Calculated properties

[DFT-r2SCAN] tetragonal La5Tl3 (space group I4/mcm): calculated band gap = 0.00 eV
[DFT-PBEsol] T′-lanthanum cuprate (space group I4/mmm), point defect Pb_Cu, 1 in every 5 substituted: density of states within about 0.4 eV of the Fermi level = 0.111 states/eV per atom
[DD-r2SCANH] trigonal BaLi2MnO8V2 (space group P-3), neutral antisite vanadium on the Li sublattice, 42 atoms per supercell: calculated widest gap near the Fermi level = 1.727 eV, calculated gap between filled and empty levels = 0.983 eV, net spin moment of the cell = 19 μB, largest spin moment on one atom = 4.418 μB
[WC] ScZn2Ge (space group P4/mmm), neutral Sc-on-Ge antisite, 32-atom cell: density of states within about 0.4 eV of the Fermi level = 0.444 states/eV per atom
[PET-OMAD-S (machine-learned potential)] Ti2AlC (space group R-3m), neutral Ti vacancy, 28-atom cell, from the pure elements: defect formation energy = 5.03 eV
[DFT-HSE06] (001) orthorhombic NbSn surface (space group Cmcm), 17.7 Å thick layer: density of states within about 0.2 eV of the Fermi level = 0.370 states/eV per atom
[rMS-RPBEl] monoclinic LaTaO4 (space group P21/c), Pb substituting for Ta, 12.5% Pb: net spin moment of the cell = 1 μB, largest spin moment on one atom = 0.391 μB
[DFT-PBEsol] (11-20) hexagonal BaLiP surface (space group P63/mmc), 11.2 Å thick layer: electron affinity = 2.33 eV
[DFT (LDA)] MgCu2SiS4 (space group Pmn21), Sb substituting for S (site 2 of 3), 1 in 16 (remark: doubtful: the moment doesn't fit the electron count, so bands are partly filled on this k-mesh): net spin moment of the cell = 0.533 μB, largest spin moment on one atom = 0.092 μB
[DFT-r2SCAN] (001) monoclinic Au3PdSn6 surface (space group P21/c), 4.8 Å thick layer: surface energy = 0.50 J/m²
[DFT-PBEsol] Co2LaZn5, film with its surfaces parallel to the (010) planes, approximately 7 Å thick, indexed in the unit cell of the ordered structure: lattice constant a = 3.858 Å, lattice constant b = 8.927 Å, mean distance to the nearest neighbour = 2.451 Å, height between the outermost atoms = 6.085 Å
[SevenNet-l3i5+D3(BJ) (machine-learned potential)] cubic cesium silver bismuth bromide, point defect Sb_Bi, 1 in every 4 substituted: substitution energy = 0.47 eV
[DFT-HSE06] RbTe (space group P-62m): calculated band gap = 1.28 eV
[PBEsol+DMFT] tetragonal Co4Mn3Si (space group I4/mmm), point defect Al_Si, 1 in every 4 substituted: largest lasting moment of a d shell in the paramagnet = 3.348 μB, largest instantaneous moment of a d shell = 3.550 μB
[DFT (LDA)] Ti2W (space group P-3m1), neutral Ti-on-W antisite, 27-atom cell, Ti-rich (remark: doubtful: it includes the strain energy of another functional's geometry): defect formation energy = 0.17 eV
[DFT-HSE06] (100) monoclinic AlPt5 surface (space group C2/m), 22.9 Å thick layer: density of states within about 0.2 eV of the Fermi level = 0.564 states/eV per atom
[HSE06+D3(BJ)] monoclinic ordered GaTe0.5S0.5 (space group Cm), point defect V_Ga^{0} (site 1 of 6), pure-element reservoirs, 36-atom supercell (remark: doubtful: it includes the strain energy of another functional's geometry): defect formation energy = 3.09 eV
[DFT-PBEsol] TiRuRhZn (space group F-43m), (110) surface, 10.6 Å film: work function = 4.66 eV
[DFT-r2SCAN] orthorhombic IrMgP (space group Pnma): volume = 14.8 Å³ per atom
[DFT-r2SCAN] (100) tetragonal Ge2MoZr2 surface (space group P4/mbm), 6.8 Å thick layer: calculated band gap = 0.00 eV
[DFT (LDA)] MgHfBi (space group P4/nmm), (100) surface, 10.8 Å film: density of states within about 0.2 eV of the Fermi level = 0.507 states/eV per atom
[rVV10] rhombohedral Na2PdCl6 (sodium hexachloropalladate(IV)) (space group R-3): lowest optical phonon at the zone centre (negative if imaginary) = 50.49 cm⁻¹
[DFT (LDA)] trigonal ordered WS0.5Te1.5 (space group P-3m1), point defect Ta_W (next to 6 Te), 1 in every 12 substituted (remark: doubtful): net spin moment of the cell = 0.001 μB, largest spin moment on one atom = 0.000 μB
[DFT-PBEsol] (100) orthorhombic N4TiW3 surface (space group Imm2), 7.1 Å thick layer: density of states within about 0.2 eV of the Fermi level = 0.490 states/eV per atom